With r2SCAN, we obtain for SrLa2Ti2O7 [I4/mmm, #139] a calculated E_gap of 0.0 eV.
With r2SCAN, we obtain for Pb3Fe2F10 [Immm, #71] an E_form of -2.4 eV/atom.
With r2SCAN, we obtain for CaH(NH2) [Pnma, #62] a calculated density of 1.58 g/cm^3, an energy relative to competing phases of 31 meV per atom and a cohesive energy E_c of 3.42 eV/atom.
With r2SCAN, we obtain for CsTiF5 [Immm] an E_form of -3.6 eV/atom.
Calculations on Cs10Fe2O3Se5 [P-3m1, #164] with r²SCAN+rVV10 yield a max. atomic moment of 3.39 Bohr magnetons, a μ_0M of 0.00 T and a ferromagnetic stabilization energy relative to the lowest competing magnetic order of -464 meV per magnetic atom.
Calculations on Ga2SeS [P63mc] with r²SCAN+rVV10 yield a calculated density of 4.51 g/cm^3, an energy relative to competing phases of 11 meV per atom and a cohesive energy E_c of 3.67 eV/atom.
With r2SCAN, we obtain for Li3Sc2Mg2B2 [P-6m2, #187] a magnetic moment of 0.0 Bohr magnetons per atom.
Calculations on KYS2 [R-3m, #166] with HSE06 yield a calculated direct gap E_g^dir of 4.07 eV.
Calculations on Cr4Pt3Ge [P4/mmm, #123] with PBE yield a max. atomic moment of 2.77 Bohr magnetons, a μ_0M of 0.00 T, an abs(P(E_F)) of 0.0 % and a ferromagnetic stabilization energy relative to the lowest competing magnetic order of -424 meV per magnetic atom.
Calculations on CsFeRuAs2 [P4/nmm, #129] with r2SCAN yield a magnetic moment of 0.0 Bohr magnetons per atom.
Calculations on CrMnAlC [P63mc] with PBEsol yield a calculated density of 5.62 g/cm^3 and a DOS at the Fermi level of 0.60 per eV per atom.
With PBE, we obtain for YCu2Si2 [I4/mmm, #139] a magnetic moment of 0.0 Bohr magnetons per atom.
Calculations on CaS2O6 [R-3m] with HSE06 yield a volume per atom of 18 Å³ per atom.
Calculations on MnPd2F6 [Aea2, #41] with r²SCAN+U yield a max. atomic moment of 4.24 Bohr magnetons, a μ_0M of 0.00 T and a ferromagnetic stabilization energy relative to the lowest competing magnetic order of -71.1 meV per magnetic atom.
With HSE06, we obtain for Na2CaBiH [P4/mmm, #123] a calculated direct gap E_g^dir of 1.97 eV, a calculated density of 4.34 g/cm^3 and an energy relative to competing phases of 28 meV per atom.
With r2SCAN, we obtain for Na2CuAu3 [R-3m, #166] a shear elastic modulus of 34 GPa and a tensile modulus of 89 GPa.